Computed values

Mn substituting for Sc at the coincidence interface of Al3Sc(111) with Si-terminated 3C-SiC(111) (one solute atom per 1.16 nm², matched at 4:13 surface cells, rotated by 13.9°, SiC strained by 4.1% and 4.1%) was studied in DFT-r2SCAN (remark: not checked against measurements; an idealized interface, with no sites tried inside the SiC; the conductor would break within itself first), where its ΔE_FS of a substitutional solute, bulk Al3Sc site to Al3Sc fracture surface (negative if bound) equals -0.65 eV.